Calculations on gaseous BeCl⁺ (singlet, cation of: beryllium monochloride) with ωB97X-D3(BJ) yield a Hirshfeld charge on the Be atom of 0.98 e and a Hirshfeld charge on the Cl atom of 0.02 e.
With one-shot HSE06 on r2SCAN+rVV10 orbitals and geometries, we obtain for a free-standing (100) film of 8 cation layers cut from tetragonal (P42/nmc) ZrO2 (indexed on a 3.6 × 3.6 × 5.2 Å cell, bare) (remark: not checked against measurements; the film left that phase as it relaxed, and what it became depends on the search; the k-mesh can miss a band edge) an ionisation energy (mean of both faces) of 6.75 eV, an electron affinity (mean of both faces) of 1.55 eV and a computed band gap (counting any surface states) of 5.20 eV.
Calculations on Au5Sr in P6/mmm, hexagonal with PBEsol (remark: not checked against measurements) yield a product ρλ of resistivity and mean free path (constant mean free path, along a) of 19.8 ×10⁻¹⁶ Ω m², a product ρλ of resistivity and mean free path (constant mean free path, along c) of 8.81 ×10⁻¹⁶ Ω m² and a product ρλ of resistivity and mean free path (constant mean free path, averaged over directions) of 14.0 ×10⁻¹⁶ Ω m².
Calculations on wurtzite AlN alloyed with Ca and Hf at 8.33% and 8.33% of the cation sites, respectively ((0001) film, equibiaxial strain -2%, one SQS realization, cell contents Al40Ca4Hf4N48) with LDA (remark: the same calculation in r2SCAN+rVV10 missed its lab check) yield an optical permittivity perpendicular to c of 4.93 and an optical permittivity along c of 5.20.
Calculations on the reaction Ni(tmeda)Cl* → Ni(tmeda)* + Cl* on Ni/Si-terminated NiSi(111) (tmeda: tetramethylethylenediamine) with RPBE//rev-vdW-DF2 (remark: no saddle, as the path falls straight to the products) yield an energy of the proposed path's top above the adsorbed reactant of 0.01 eV.
With B3LYP-D4/C-PCM, we obtain for the first transition state in the aqueous cleavage of the Si-Si bond of Si(SiH3)2(OH)-SiH3 (a cluster model of silicon) by HF2⁻ with NH4⁺ (3 further explicit waters, etchant at 1 mol/L, its parts already together, associative path; at this point: Si-F forms) a Si-Si distance (bond to the leaving group) of 2.394 Å, a magnitude of the imaginary frequency of 131 cm-1, a Si-F distance (forming bond) of 2.179 Å and an angle between the forming bond and the bond to the leaving group of 174 degrees.
With HSE06 on r2SCAN+rVV10 geometries, we obtain for an antipolar Pbca HfO2 (100) slab in vacuum (6 cation layers) (hkl in the 10.0 × 5.2 × 5.0 Å cell setting, 1×2 surface supercell, pristine surfaces) (remark: not checked against measurements; the k-mesh can miss a band edge) an electron affinity (from the bulk band edge, mean of both faces) of 2.63 eV.
Calculations on the rupture of the Si–N linkage upon HF2⁻ attack on Si(NH2)F2–NHSiH3 (a molecular model of silicon nitride) in aqueous media (1 M etchant, 3 more waters treated explicitly, associative channel) with B3LYP-D4/C-PCM (remark: this method missed its lab check; ωB97M-V's Si-N barriers are far below those from measured etch rates) yield a Gibbs energy rise at 25 °C (between the two points that set ωB97M-V's barrier) of 26.3 kJ/mol.
Calculations on the aqueous cleavage of the Si-N bond of SiF2-NH in the ring SiF2NH(SiH2NH)2 (a cluster model of silicon nitride) by HF (3 further explicit waters, etchant at 1 mol/L, associative path) with PBE0-D3(BJ)/SMD//B3LYP-D4 (remark: this method missed its lab check) yield a Gibbs energy of the third intermediate relative to the separated reactants (adduct, 25 °C) of 2.1 kJ/mol, a Gibbs energy of the fourth transition state relative to the separated reactants (Si-N breaks, 25 °C) of 13.6 kJ/mol and a Gibbs energy of the product complex relative to the separated reactants (25 °C) of -55.1 kJ/mol.
With r2SCAN + T-matrix, we obtain for an iron-on-silicon substitution (FeSi) in beta-Si3N4 (charge state -1, 5 unpaired electrons) (remark: not checked against measurements; the defect's scattering is probably a little low; a weak resonance can come from the cell's size; leaves out scattering by the defect's spin or reorientation; this method makes the pure crystal's conductivity far too high) a resonant phonon-scattering frequency of 5.2 THz.
With rev-vdW-DF2//r2SCAN+rVV10, we obtain for the etch step (*O)2GeF2 + HCl(g) → (*O)GeClF2 + *OH (HCl breaking the Ge-O back bond; once the site has reacted with 1 HF; Ge in place of the reacting Si atom) on single-silanol-terminated (101) surface of α-cristobalite SiO2 with a hydroxyl density of 4.9 nm⁻² (A_cell = 1.63 nm²) (remark: not checked against measurements) an adsorption energy before reaction (negative if bound) of -0.39 eV and a reaction energy (from the separated reactants to the product) of -0.49 eV.
With optB86b-vdW on r2SCAN geometries, we obtain for Si on Mo's site in Mo2N in I41/amd (remark: not checked against measurements; the host's order may not be its lowest; the perfect host can distort, which makes this less sure; may not be converged with the cell's size) a solution energy (against bulk Si and bulk Mo) of 0.55 eV.
Calculations on a vacant silicon site (VSi) in CaSi in Cmcm, orthorhombic with RPBE (remark: the same calculation in r2SCAN missed its lab check on diffusion in compounds) yield a migration barrier (along c) of 0.60 eV and an activation energy of diffusion, formation plus migration (along c, stoichiometric crystal at 300 °C) of 1.83 eV.
Calculations on a free-standing (101) slab of polar orthorhombic (Pca21) Hf0.5Zr0.5O2 with 8 cation layers (c-axis polarization, Hf and Zr occupying alternate planes, 1×2 lateral cell, adsorbed F⁻ on the positive face and F on O sites on the negative face, each at a coverage of 3 per 74 Å²) with r2SCAN+rVV10 (remark: not checked against measurements) yield an effective coordination number in cation layer 7 (counted from the polarization's positive face) of 6.6 and an effective coordination number in cation layer 8 (counted from the polarization's positive face) of 5.0.
With r2SCAN, we obtain for the asymmetric 61.9° grain boundary (1 -5 5)/(-7 -1 1) (Σ17) in fluorite PtAl2 (remark: may depend on the cell's size) a radius of the largest interstitial hole, to the nearest nucleus of 2.56 Å.
Calculations on a free-standing (001) film of 6 cation layers cut from β (C2/m) Ga2O3 (indexed on a 12.2 × 3.0 × 5.8 Å cell, 2×1 cell, with 2 NH3 taken up on each face per 37 Å² cell) with r2SCAN+rVV10 (remark: not checked against measurements; sensitive to the arrangement of H) yield a mean bond length of NH2 bound to 1 cation (at the face with the higher vacuum level) of 1.90 Å, a mean Bader charge of NH2 bound to 1 cation (at the face with the higher vacuum level) of -0.53 e, a mean bond length of NH2 bound to 2 cations (at the face with the higher vacuum level) of 1.99 Å, a mean Bader charge of NH2 bound to 2 cations (at the face with the higher vacuum level) of -0.52 e, a mean bond length of O bound to 3 cations (at the face with the higher vacuum level) of 1.87 Å and a mean Bader charge of O bound to 3 cations (at the face with the higher vacuum level) of -1.30 e.